amorphous oxide of In and Ga in the atomic ratio 1:1, O atom (bonded to 1 In and 2 Ga; 3.40 Å from the defect) at an O vacancy (charge +2; the missing O was bonded to 2 In and 1 Ga; nearest metals In at 2.2 Å, In at 2.4 Å, Ga at 2.8 Å, Ga at 3.1 Å and Ga at 3.4 Å) | DFT (r2SCAN) (remark: such values missed their lab check; a learned potential made the glass; includes a lasting rearrangement of the glass) | quadrupole coupling C_Q of ¹⁷O: 3.86 MHz | field-gradient asymmetry η: 0.43
atomic C adsorbed on Ru/Si-terminated CsCl-type RuSi(110) | rev-vdW-DF2 | shortest bond from adsorbate C to surface Si: 1.82 Å | shortest bond from adsorbate C to surface Ru: 2.17 Å
Al-doped 4H-SiC (P6₃mc, 1.56% of C sites substituted, 7.6×10²⁰ cm⁻³), periodic array of neutral dopants, site beside 4 Si (hexagonal), at the undoped r2SCAN lattice, site symmetry 3m, no spin-orbit coupling | TASK on r²SCAN geometries (remark: not checked against measurements; another form is close in energy, and other methods may prefer it) | share of the conduction band edge on Al: 1.6 % | spin splitting of the conduction band edge (minority minus majority): 0.014 eV
α-cristobalite SiO2(101) surface with 4.9 single silanol groups per nm², O atom (in C3H8AlO2; bonded to C and Al; accepting an H bond from O) of the adsorbed product of the step O-AlMe(OiPr)* + H2O → O-Al(OH)(OiPr)* + CH4 (earlier: AlMe2(OiPr) monomer binds at O-H and loses Me as CH4), coverage 0.61 per nm² | r²SCAN on r²SCAN+rVV10 geometries (remark: the product may have lower forms) | Bader charge of O (ground state): -1.37 e | Bader charge of O (with the core hole, counting its charge): -0.77 e | adsorbate's gain of Bader electrons with the core hole (which overstates the charge transfer): 0.13
non-defect O atom near the interface of a-In3GaZn2O8 with an a-Al2O3 overlayer, 3.9 Å into the amorphous In3GaZn2O8 from interface 1, total charge +1, reaction: O-H → H on another O, sought towards the channel's middle | r²SCAN + transition-state theory with a kT/h prefactor (remark: one path at one site in one model; may include a change elsewhere in the stack; not checked against measurements) | log10 of the zero-point-corrected forward rate per second (at 125 °C): 1.4 | log10 of the zero-point-corrected forward rate per second (at 400 °C): 6.3
transition state for gas-phase oxidative addition of HCl to RuCl2(CO)2 to give RuHCl3(CO)2, singlet path | ωB97X-D3(BJ) | magnitude of the imaginary frequency: 393 cm-1 | total Hirshfeld charge on the first reactant's atoms: 0.13 e
gas-phase reaction MoHBr5 → MoBr4 + HBr | r²SCAN-D4//PBE0-D3(BJ) (remark: not checked against measurements) | reaction enthalpy at 298 K: -83.6 kJ/mol
electron-attachment-induced OH loss from gas-phase P(OH)2 giving P(OH)⁻ | ωB97M-V//ωB97X-D3(BJ) (remark: not checked against measurements) | thermochemical threshold energy at 0 K: 3.52 eV
amorphous indium gallium zinc oxide with an atomic ratio of In:Ga:Zn = 2:1:2, Zn atom (bonded to 4 O; 2.28 Å from the defect) at interstitial H (charge -1; as a hydroxyl; nearest metals Zn at 2.3 Å, Ga at 2.5 Å, Ga at 2.5 Å, Zn at 2.6 Å and Zn at 2.8 Å) | DFT (r2SCAN) (remark: not checked against measurements; a learned potential made the glass; metals trap two of the electrons, and in HSE06 such forms are almost never as stable as charge +1; without the cell's charged background, about 0.2 eV higher per unit of positive charge; with the core hole its sign may differ) | initial-state Zn 1s binding-energy shift (relative to its element's mean in the defect-free film): -0.02 eV | initial-state Zn 1s binding-energy shift (relative to the same atom without the defect): -0.05 eV
InGaZnO4 in a low-density amorphous state at 5.53 g/cm³, Zn atom (bonded to 4 O at 1.97 to 2.05 Å), defect-free, quenched sample 5 | r²SCAN with semicore states (remark: such values missed their lab check; a learned potential made the glass) | quadrupole coupling C_Q of ⁶⁷Zn: -19.3 MHz
CH3COOH + Si(OH)(NH2)2(NHSiH3) = Si(OH)(NH2)2(OC(O)(CH3)) + SiH3(NH2) (aqueous, forward reaction), undissociated molecules at 1 mol/L in pure water, no explicit solvent | r²SCAN-D4/SMD//B3LYP-D4 (remark: checked against only a few measurements) | Gibbs energy of reaction at 25 °C: -26.2 kJ/mol
CaCu2Si2 (space group I4/mmm) | r²SCAN + Boltzmann transport (remark: this method missed its lab check) | phonon-limited resistivity at 373 K (along a): 12.5 μΩ cm | phonon-limited resistivity at 373 K (along c): 9.00 μΩ cm | phonon-limited resistivity at 373 K (averaged over directions): 11.1 μΩ cm